crystal; space group; case; functional; remark; result
InLaSe3; P21/m; -; MACE-MPA-0 (machine-learned potential); -; enthalpy of formation -1.23 eV atom⁻¹
half-Heusler TaCoSn; -; Ti_Ta center, on 1 of 8 sublattice sites; DFT (r2SCAN); doubtful; "net μ_spin per cell 0.409 μB; maximum site-projected spin moment 0.088 μB"
Ga₄Te₂SeS; Pm, no. 6; -; r2SCAN+D3(BJ); -; "mh* (harmonic average over directions) 0.287 mₑ; Ga₂TeS–Ga₂TeSe mixing energy (P2/m endmembers as reference) 3.026 meV per atom"
Ca₂LaY(110) surface; P4mm, no. 99; 10.5-Å-thick slab; DFT (r2SCAN); -; "avg. NN distance rNN 3.574 Å; film thickness t from the outermost nuclear positions 8.360 Å; minimum atomic pair distance r_min 3.372 Å"
Ca8AuBi5; I-4; neutral Bi vacancy (site 1 of 2), 28-atom cell; r2SCAN+D3(BJ); -; "net μ_spin per cell 1 μB; maximum site-projected spin moment 0.107 μB"
Ag₂SnSSe₂(010) surface; Cmc2₁, no. 36; 3.6-Å-thick slab; hybrid DFT (HSE06); -; calculated lowest direct bandgap 1.964 eV
La₄BiAsSe₂; P2/m, no. 10; Laᵢ[0] center, 32-atom supercell, referenced to the pure elements; hybrid DFT (HSE06); doubtful: it includes the strain energy of another functional's geometry; formation energy E_f 3.53 eV
YHOSe(110) surface; P2₁/m, no. 11; 12.5-Å-thick slab; hybrid DFT (HSE06); -; calculated VBM–CBM gap 2.64 eV
Pd₄CuSn(100) surface; C2/m, no. 12; 9.0-Å-thick slab; DFT (LDA); doubtful; density of states within about 0.2 eV of the Fermi energy 0.391 states/eV per atom
Pd2Al; I4/mmm; (101) surface, 14.1 Å film; r2SCAN+rVV10; doubtful; density of states within about 0.2 eV of the Fermi energy 0.343 states/eV per atom
ordered Ta₀.₅Nb₀.₅N; P-62m, no. 189; -; HSE12; -; calculated VBM–CBM gap 0.00 eV
Hf3Nb3CoSb2; P-62m; -; MACE-MPA-0 (machine-learned potential); -; volume 19.3 Å3/atom
reidite (ZrSiO₄); -; As_Si center, on 1 of 4 sublattice sites; r2SCAN+D3(BJ)-ATM; -; substitution energy 6.75 eV
V2Ru5Ir; Amm2; neutral Ir vacancy, 32-atom cell, from the pure elements; DFT (LDA); doubtful: it includes the strain energy of another functional's geometry; formation energy E_f 3.56 eV
WSTe; P-6m2, no. 187; P_Te center, on 1 of 8 sublattice sites; rVV10; -; calculated E_LUMO − E_HOMO 0.000 eV
ordered SrS₀.₂Se₀.₈; I4/mmm, no. 139; V_Se[0] center (site 1 of 2), 30-atom supercell, referenced to the pure elements; MACE-MPA-0+D3(BJ) (machine-learned potential); -; formation energy E_f 4.98 eV
In₅Al₃P₇Sb; Pm, no. 6; -; DFT (r2SCAN); -; "a-axis lattice constant 7.133 Å; b 4.122 Å; length of lattice vector c 13.63 Å"
TiCuSb(001) surface; I4/mmm, no. 139; 13.4-Å-thick slab; r2SCAN+SOC; doubtful: it includes the strain energy of another functional's geometry; surface energy per unit area 0.80 J m⁻²
MgHg₂STe₂; Cm, no. 8; P_Te center (next to 3 Hg and 1 Mg), on 1 of 12 sublattice sites; DFT (r2SCAN); -; "calculated maximum bandgap in the neighbourhood of the Fermi energy 0.490 eV; calculated E_LUMO − E_HOMO 0.000 eV"
SrCoAsO₆; P312, no. 149; -; r2SCAN+rVV10; -; calculated VBM–CBM gap 0.17 eV
MgScGa(10-10) surface; P-62m, no. 189; 12.0-Å-thick slab; DFT (LDA); -; density of states within about 0.2 eV of the Fermi energy 0.677 states/eV per atom
RuCo₂Ni₃Al₆; Pmm2, no. 25; Ga_Ni center (next to 8 Al, 5 Ni and 1 Ru), on 1 of 6 sublattice sites; DFT (r2SCAN); -; substitution energy 1.65 eV
ordered K₀.₂₅Na₁.₇₅O; P3m1, no. 156; -; B3PW91; -; volume 21.3 Å3/atom
Pd8AuIn2; Immm; -; DFT (r2SCAN); -; volume 16.6 Å3/atom